Computed values

[Boltzmann equation in PET-OMat, on a structure that the potential relaxed and DFT didn't] CaGd2ThAs4 [P2/c], temperature: 300: fraction of the scattering of heat-carrying phonons arising from four-phonon (4ph) processes at room temperature in a Boltzmann transport calculation with a machine learning interatomic potential (MLIP) = 6.1 %, phonon mean free path at 50% cumulative lattice thermal conductivity at room temperature (BTE, machine-learning potential) = 61.8 nm, lattice contribution to the a-axis thermal conductivity at room temperature (MLFF + BTE) = 5.64 W/mK, BTE-calculated LTC along the b axis at room temperature using a machine-learning force field (MLFF) = 6.21 W/mK, κL along c at room temperature (MLIP-BTE) = 6.26 W/mK
[anisotropic Eliashberg theory in r2SCAN] cubic Zr3ScN4 [Pm-3m]: Tc (anisotropic Eliashberg, r2SCAN, any SOC correction included) = 6.3 K
[r²SCAN] monoclinic Zr2ThGeO8 [Cm] (remark: without LO-TO splitting): highest-frequency Γ mode without LO–TO splitting = 758 cm-1
[r2SCAN+rVV10] triclinic In2TeO5 [P-1]: crystallographic density Dx = 6.71 g/cm3, E_hull (compound itself excluded from the hull) = 124 meV per atom, cohesive energy per atom = 4.27 eV atom⁻¹
[r²SCAN] monoclinic AlSrLiSb2(11-1) surface [P2/m]: γ_surf = 0.37 J m⁻²
[r²SCAN] ZnWN2 [P63/mmc]: crystallographic density Dx = 11.71 g/cm3, E_hull (compound itself excluded from the hull) = 35 meV per atom, cohesive energy per atom = 5.17 eV atom⁻¹
[r²SCAN] K2SrV4O12 [P4/nbm]: magnetic moment per atom = 0.00 μ_B/atom
[r²SCAN] tetragonal Al5Fe10Ta4Tb [I4/mmm] (remark: 4f levels left out): computed E_gap = 0.00 eV
[r²SCAN] cubic ZnSr2SbO6 [Fm-3m]: elastic shear modulus = 59 GPa, Young's modulus = 153 GPa
[HSE] orthorhombic SnCdK2Te2Se2 [Fmm2]: computed minimum direct band gap = 2.29 eV, computed energy gap including spin-orbit interaction = 1.99 eV, crystallographic density Dx = 4.57 g/cm3, E_hull (compound itself excluded from the hull) = 13 meV per atom
[HSE] ZnTaNbO6 [P21212] (remark: without LO-TO splitting): highest-frequency Γ mode without LO–TO splitting = 914 cm-1
[r2SCAN+rVV10] ZnIn2Ga2As4Te [Cm]: elastic shear modulus = 34 GPa, Young's modulus = 85 GPa
[r²SCAN] orthorhombic ZnCuMg [Imma], spin-orbit: if heavy: 300 K resistivity of 8-nm-wide square nanowires from r2SCAN, corrected for spin-orbit interaction where applicable = 14.3 μΩ·cm
[r2SCAN+rVV10] Zn2InPSe2 [P3m1]: mean sound velocity (Debye average) = 2.69 km/s, maximum sound velocity over all directions = 4.90 km/s, slowest speed of sound in any crystal direction = 1.92 km/s, polycrystalline specific acoustic impedance ρv_L = 23.4 MRayl, Cahill's glass limit of the phonon thermal conductivity at room temperature = 0.60 W/mK
[r²SCAN] tetragonal Ga3ZnCu3 [P4mm]: volume per atom = 13.9 Å³ per atom
[G0W0 from r2SCAN] tetragonal Th3GeO8 [P4/nbm], start: r²SCAN, carriers: holes: G₀W₀ quasiparticle hole mass in the direction of smallest mass = 5.34 m_0, assured G0W0 hole DOS effective mass = 5.22 m_0, hole Fermi-surface complexity factor from one-shot GW = 0.8, assured Nv*K* for holes from single-shot GW = 0.8
[r²SCAN] hexagonal Nb3Ta3Ce2Se6S6 [P-62m] (remark: the magnetic order is undecided): magnetic moment per atom = 0.10 μ_B/atom
[r²SCAN] orthorhombic BiYO2Se(110) surface [Cmcm]: ionization energy = 4.91 eV
[r2SCAN+rVV10] baddeleyite-type niobium oxynitride(111) surface: γ_surf = 1.66 J m⁻²
[r²SCAN] orthorhombic Hg2K2Sb2Te5Se [Pmn21]: volume per atom = 37.6 Å³ per atom
[r2SCAN0] orthorhombic SnAlF5 [P212121]: E_f = -3.30 eV atom⁻¹
[Boltzmann equation in PET-OMat, on a structure that the potential relaxed and DFT didn't] monoclinic copper pyrovanadate (Cu2V2O7) [C2/c], temperature: 300: off-diagonal fraction κOD/κL at room temperature (phonon Boltzmann transport, MLFF) = 32.00 %, fraction of the scattering of heat-carrying phonons arising from four-phonon (4ph) processes at room temperature in a Boltzmann transport calculation with a machine learning interatomic potential (MLIP) = 23.0 %, phonon mean free path at 50% cumulative lattice thermal conductivity at room temperature (BTE, machine-learning potential) = 3.3 nm, lattice contribution to the a-axis thermal conductivity at room temperature (MLFF + BTE) = 1.16 W/mK, BTE-calculated LTC along the b axis at room temperature using a machine-learning force field (MLFF) = 1.77 W/mK, κL along c at room temperature (MLIP-BTE) = 2.08 W/mK
[r2SCAN+rVV10] monoclinic Hg3As4O8 [P21/c]: crystallographic density Dx = 6.73 g/cm3, E_hull (compound itself excluded from the hull) = 76 meV per atom, cohesive energy per atom = 3.47 eV atom⁻¹
[Boltzmann equation in r2SCAN] AuScO2 [R-3m], temperature: 300: κl,avg (300 K, phonon BTE, r2SCAN) = 17.81 W/mK, smallest eigenvalue of the κL tensor at room temperature (r2SCAN-BTE) = 15.59 W/mK, anisotropy factor κ_lat(max)/κ_lat(min) at room temperature from the BTE with the r2SCAN meta-GGA = 1.43, r2SCAN Boltzmann-equation mean phonon linewidth relative to frequency at room temperature = 1.61 %, relative coherence contribution to the lattice thermal conductivity at room temperature (BTE, r2SCAN) = 0.81 %